Calculated properties

According to HSE06+D3(BJ), HfTe2Se (Pm, No. 6) has a mixing energy relative to HfTe3 and HfSe3 in the P-1 structure of 25.74 meV/atom.